4H-SiC, molybdenum substitutional on silicon, 4H polytype, charge +2, on the Si site with 4 C at 1.89 to 1.90 Å, atom: Mo with 4 C at 1.94 to 1.96 Å, part of the defect by r2SCAN ΔSCF (remark: such values missed their lab check, which had only other elements) => initial-state component of the Mo 3d XPS chemical shift, referenced to the molybdenum interstitial in the 0 charge state 4.79 eV